SevenNet-l3i5 (machine-learned potential) predicts that the tetragonal cerium niobate (001) surface (film 5.6 angstroms in thickness) has a surface energy of 0.61 J/m².

HISS gives the (100) surface of KP (P212121) (9.0 Å film) (remark: doubtful: it includes the strain energy of another functional's geometry) a surface energy of 0.47 J/m².

PBEsol predicts that the Cl2 Hf1 Te2 (110) surface (C2/m) (film 10.7 angstroms in thickness) has a surface energy of 0.12 J/m².

r2SCAN gives the In1 Lu1 O3 (001) surface (Pnma) (film 10.8 angstroms in thickness) a surface energy of 1.57 J/m².

r2SCAN+SOC predicts that the Fe5 Ga1 (100) surface (C2/m) (film 3.4 angstroms in thickness) has a surface energy of 2.39 J/m².

r2SCAN+rVV10 predicts that the (110) surface of TiNi2Cu (P4/mmm) (10.7 Å film) has a surface energy of 2.13 J/m².

HSE06 gives the Rh1 Ru1 Ti2 (110) surface (Fm-3m) (film 6.5 angstroms in thickness) (remark: doubtful: it includes the strain energy of another functional's geometry) a surface energy of 2.19 J/m².

PBEsol predicts that the Rh8 Sb2 Zr1 (001) surface (Immm) (film 18.2 angstroms in thickness) has a surface energy of 1.97 J/m².

MS-B86bl gives the (10-10) surface of Ti3Nb3Ge2Si (P-62m) (11.8 Å film) (remark: doubtful: it includes the strain energy of another functional's geometry) a surface energy of 2.29 J/m².

r2SCAN predicts that the Fe1 P1 Se1 (001) surface (P2_1/c) (film 10.6 angstroms in thickness) has a surface energy of 0.62 J/m².

HSE06 predicts that the Au3 Pd4 (010) surface (Immm) (film 3.9 angstroms in thickness) (remark: doubtful: it includes the strain energy of another functional's geometry) has a surface energy of 1.35 J/m².

r2SCAN+rVV10 gives the Fe4 Pt1 (110) surface (I4/m) (film 13.8 angstroms in thickness) (remark: doubtful: it includes the strain energy of another functional's geometry) a surface energy of 2.99 J/m².

MACE-MPA-0 (machine-learned potential) predicts that the Ge1 O6 Si2 (010) surface (C2/c) (film 11.1 angstroms in thickness) has a surface energy of 1.95 J/m².

r2SCAN predicts that the Nb2 Se4 V1 (010) surface (C2/m) (film 3.4 angstroms in thickness) (remark: not the ground state) has a surface energy of 0.71 J/m².

PET-MAD-S 1.6+D3(BJ) (machine-learned potential) predicts that the (100) surface of BeCd2SeTe2 (Imm2) (8.4 Å film) has a surface energy of 0.33 J/m².

LDA predicts that the (100) surface of PdTe5 (P2/m) (20.3 Å film) (remark: doubtful: it includes the strain energy of another functional's geometry) has a surface energy of 0.42 J/m².

PET-OMat-S (machine-learned potential) gives the K2 Pt1 Sb2 (100) surface (Cmcm) (film 6.9 angstroms in thickness) a surface energy of 0.10 J/m².

HSE12s gives the Au4 Bi3 Sn2 (010) surface (C2/m) (film 8.4 angstroms in thickness) (remark: doubtful: it includes the strain energy of another functional's geometry) a surface energy of 0.41 J/m².

HISS predicts that the B4 Ru1 U1 (010) surface (Cmmm) (film 4.7 angstroms in thickness) (remark: doubtful: it includes the strain energy of another functional's geometry) has a surface energy of 3.16 J/m².

LDA gives the (010) surface of In5Se (Cm) (7.7 Å film) (remark: doubtful: it includes the strain energy of another functional's geometry) a surface energy of 0.48 J/m².

r2SCAN+rVV10 gives the As1 Co1 Ti1 (010) surface (Pnma) (film 3.7 angstroms in thickness) a surface energy of 2.18 J/m².

PBEsol predicts that the Al3 Co2 Fe1 (101) surface (P4/mmm) (film 8.0 angstroms in thickness) has a surface energy of 2.81 J/m².

SCAN+rVV10 predicts that the Hf5 In1 Ru4 (110) surface (P4/mmm) (film 9.0 angstroms in thickness) (remark: doubtful: it includes the strain energy of another functional's geometry) has a surface energy of 2.40 J/m².

optB86b-vdW predicts that the Al3 Ge2 Ni1 Y3 (10-10) surface (P-62m) (film 17.9 angstroms in thickness) (remark: doubtful: it includes the strain energy of another functional's geometry) has a surface energy of 1.32 J/m².